DFT results

Sc2CuAg (space group P4/mmm) / r2SCAN / mean Bader charge (Sc) 1.51 e / mean Bader charge (Cu) -1.58 e / mean Bader charge (Ag) -1.45 e
hexagonal GdRh3 intermetallic (space group P63/mmc) / r2SCAN / mean Bader charge (Gd) 1.58 e / mean Bader charge (Rh) -0.53 e
tetragonal MnAgZn6 intermetallic (space group P4/mmm) / r2SCAN / mean Bader charge (Mn) 0.42 e / mean Bader charge (Ag) -0.37 e / mean Bader charge (Zn) -0.01 e
orthorhombic Sr2VN3 (strontium vanadium nitride) (space group Cmce) / r2SCAN / mean Bader charge (Sr) 1.50 e / mean Bader charge (V) 1.88 e / mean Bader charge (N) -1.63 e